olivine-type LiScSiO₄ | r²SCAN+rVV10 | bulk modulus: 114 GPa [expt.: bulk modulus = 118 GPa (olivine, single crystal, 300 K, isothermal, K' fixed at 4, high-pressure X-ray diffraction)]